Calculated properties

[DFT-HSE06] monoclinic HfO₂ [P2₁/c, monoclinic], tantalum-zirconium pair (Ta_Hf–Zr_Hf), charge -1, spin 1, about C1 symmetry, nucleus: Ta with 7 O at 2.10 to 2.26 Å, part of the defect and with the most spin (remark: transition-metal guests' couplings missed their lab check; the orbital term is left out, and may be large; the isotropic part lacks core polarization; in a test radical the isotropic part was over 25% off the all-electron value): axial component b of the ¹⁸¹Ta hyperfine tensor (A∥ = A_iso + 2b) = -19.2 MHz